We ran HSE06 hybrid DFT on the tantalum interstitial (Ta_i) in α-bismuth triselenide (remark: this charge state isn't settled) and found that its dNN(Ta–Se) at q = +5 is 2.58 Å, its dNN(Ta–Se) at q = +4 is 2.59 Å and its dNN(Ta–Se) at q = +3 is 2.62 Å.

We ran PBEsol on r2SCAN geometries on vacancy-assisted silicon migration in cubic Mo3Al (space group Pm-3n) (starting from Si on Mo's site and a vacancy of Mo, whose lowest pair has Si moved to Al's site, rich limits set by the pure elements or spontaneous vacancies, ignoring other compounds) (remark: the same calculation in r2SCAN missed its lab check; an upper bound; diffusion in real samples may be far faster) and found that its activation energy of diffusion with equilibrium vacancies, Mo-rich is 5.01 eV and its activation energy of diffusion with equilibrium vacancies, Al-rich is 4.69 eV.